{"formula": "Fe2P", "sg": "No. 129", "case": "substitutional Mn impurity at the Fe site (13-fold site), 12.5% Mn", "xc": "AM05", "density of states within about 0.4 eV of the Fermi level [states/eV per atom]": 1.016, "spin polarisation near the Fermi level [%]": -53.34, "net spin moment of the cell [μB]": 12.17, "largest spin moment on one atom [μB]": 2.493}
{"formula": "rock-salt InN", "sg": "Fm-3m", "case": "O substituting for N, 25% O", "xc": "GGA-PBE", "density of states within about 0.4 eV of the Fermi level [states/eV per atom]": 0.152}
{"formula": "Ta2NbWO8", "sg": "No. 44", "xc": "r²SCAN", "density of states within about 0.4 eV of the Fermi level [states/eV per atom]": 0.369}
{"formula": "HfNbW2C3", "sg": "No. 160", "case": "substitutional Zr impurity at the Nb site, 1 in 4", "xc": "r²SCAN", "density of states within about 0.4 eV of the Fermi level [states/eV per atom]": 0.247}
{"formula": "ordered W0.75Mo0.25Si2", "sg": "No. 47", "case": "neutral W vacancy (site 2 of 2), 24-atom cell", "xc": "GGA-PBEsol", "remark": "doubtful: the average over energy may be far from the value at the Fermi level itself, and can even change the other way", "density of states within about 0.4 eV of the Fermi level [states/eV per atom]": 0.156}
{"formula": "ZrNbCN", "sg": "No. 160", "case": "substitutional B impurity at the C site, 14.3% B", "xc": "GGA-PBE", "density of states within about 0.4 eV of the Fermi level [states/eV per atom]": 0.325}
{"formula": "Al4Zr2C5", "sg": "R-3m", "case": "Cd substituting for Al (site 2 of 2), 25% Cd", "xc": "AM05", "density of states within about 0.4 eV of the Fermi level [states/eV per atom]": 0.332}
{"formula": "WMo2ReSe8", "sg": "No. 25", "xc": "GGA-PBE", "density of states within about 0.4 eV of the Fermi level [states/eV per atom]": 0.227}